We ran DD-PBE0 on HSE06 geometries on substitutional Mg on the Hf site next to substitutional W on the Hf site in ordered Hf₀.₅Zr₀.₅O₂ (Pc) (polar orthorhombic phase, Hf and Zr in alternate (001) planes, charge +1, spin 1/2, about C1 symmetry, nucleus: Zr with 7 O at 2.02 to 2.28 Å, 2.28 Å from the atom with the most spin) (remark: the isotropic part is numerically unsure by about 3 MHz; the isotropic part lacks core polarization) and found that its isotropic ⁹¹Zr hyperfine coupling a is 9.84 MHz.

When substitutional F on the O site next to substitutional Y on the Zr site in monoclinic zirconia (charge -1, spin 1/2, on the O site with 3 Zr at a mean 2.09 Å, about C1 symmetry, nucleus: Zr with 7 O at 2.06 to 2.25 Å, 3.4 Å from the atom with the most spin) is calculated with PBEsol on HSE06 geometries (remark: hardly checked against measurements for such a metal; much of the isotropic part may be the PAW potential's error; the isotropic part is numerically unsure by about 3 MHz; the orbital term is left out, and may be large; the isotropic part lacks core polarization), the isotropic ⁹¹Zr hyperfine coupling a is -1.21 MHz.

When substitutional Al on the Si site next to an O-site vacancy in zirconium silicate (I4₁/amd) (charge 0, spin 1/2, about Cs symmetry, nucleus: Zr with 7 O at 2.09 to 2.23 Å, 3.07 Å from the atom with the most spin) is calculated with HSE06 (remark: the isotropic part is numerically unsure by about 3 MHz; the isotropic part lacks core polarization), the isotropic ⁹¹Zr hyperfine coupling a is -2.74 MHz.